Simulation summary

* Ge(110):H (1 H per top Ge), etch step (*Ge)(*GeH)Ge(OH)2 + H2O(g) + NH3(g) → (*Ge)Ge(OH)3 + *GeH2 + NH3(g) (H2O breaking the Ge-Ge chain bond, with NH3 as the proton's relay; once the site has reacted with 1 H2O), lateral cell size: 1.36 nm²: r²SCAN+rVV10 Ge-O distance at the transition state (a bond that the reaction forms) 1.83 Å, N-H distance at the transition state (a bond that the reaction forms) 1.03 Å, Ge-H distance at the transition state (a bond that the reaction forms) 1.76 Å, scissile O–H bond length in the transition structure 1.87 Å, scissile N–H bond length in the transition structure 1.39 Å, scissile Ge–Ge bond length in the transition-state geometry 3.91 Å
* hydrogen-passivated Si0.5Ge0.5(100)-2×1 surface with a single H bonded to every dimer atom, etch step (*Ge)(*Si)(*SiH)Ge(OH) + H2O(g) → (*Si)(*SiH)Ge(OH)2 + *GeH (H2O breaking the Ge-Ge back bond), at the Ge initially bonded to O (1.81 Å), Si (2.40 Å), Si (2.47 Å) and Ge (2.45 Å), breaking its 2.45 Å bond, 1.22 nm² cell: r²SCAN+rVV10 (remark: one random arrangement of the alloy) Ge-O distance at the transition state (a bond that the reaction forms) 1.93 Å, Ge-H distance at the transition state (a bond that the reaction forms) 1.81 Å, scissile O–H bond length in the transition structure 1.21 Å, scissile Ge–Ge bond length in the transition-state geometry 3.35 Å, lower limit for the imaginary reaction-coordinate frequency of the activated complex 791 cm-1